Computed values

At the r²SCAN+D3(BJ)-ATM+SOC level, Zr<sub>2</sub>MoAu (Fm-3m, No. 225) (+1% isotropic strain within the (001) plane) shows a volume per atom of 19 Å³ per atom.

According to RPA@r²SCAN, ZnAl<sub>2</sub>SiN<sub>4</sub> (I-42m, No. 121) has a formation energy of -1.3 eV per atom.

At the DSH level, In<sub>3</sub>GaP<sub>3</sub>As (Cm, No. 8) (-2.4% isotropic strain within the (001) plane) shows a calculated lowest direct band-gap energy E<sub>dir</sub> of 1.225 eV.

At the DFT-r2SCAN level, Cu2GeTe3 (Imm2) shows a density of states within about 0.2 eV of the Fermi energy of 0.155 states/eV per atom.

At the HSEsol level, CsK<sub>2</sub>Bi (Fm-3m, No. 225) shows a calculated E<sub>gap</sub> of 0.8 eV.

According to r²SCAN+D3(BJ)-ATM, CaCuF<sub>6</sub> (R-3, No. 148) (-0.8% isotropic strain within the (0001) plane) has a spin polarisation in the vicinity of the Fermi level of 100 %, a highest spin magnetic moment among all atomic sites of 0.660 μ_B, a total energy per atom referenced to zero strain of 0.131 meV per atom and an average in-plane stress (σ<sub>xx</sub> + σ<sub>yy</sub>)/2 (tensile > 0) of -0.389 GPa.

According to DFT (LDA), hexagonal close-packed aluminum has a frequency of the lowest Γ-point optical mode (negative values denote imaginary frequencies) of 144.3 cm⁻¹.

According to r²SCAN+SOC, TaNb<sub>2</sub>W<sub>2</sub>Mo (Cmmm, No. 65) has a density of states within about 0.2 eV of the Fermi energy of 0.706 states/eV per atom.

According to AFQMC, NaBeAs (P-6m2, No. 187) has a cohesive energy E<sub>c</sub> of 3.019 eV per atom.

At the optB88-vdW level, B8 aluminum arsenide (+2.4% isotropic strain within the (0001) plane) shows a density of states within about 0.2 eV of the Fermi energy of 0.191 states/eV per atom, an average band velocity magnitude at E<sub>F</sub> of 6.839 10⁵ m/s, a total energy per atom referenced to zero strain of 8.749 meV per atom and an average in-plane stress (σ<sub>xx</sub> + σ<sub>yy</sub>)/2 (tensile > 0) of 3.259 GPa.

According to PET-OMAD-S (machine-learned potential), Sc<sub>3</sub>HfTa<sub>2</sub>P<sub>6</sub> (C2/m, No. 12) (remark: without LO-TO splitting) has a highest phonon wavenumber at q = 0 (without LO–TO splitting) of 394 cm⁻¹.

At the PET-OMAD-S (machine-learned potential) level, SrAg<sub>2</sub>In (F-43m, No. 216) shows a formation energy of -0.1 eV per atom.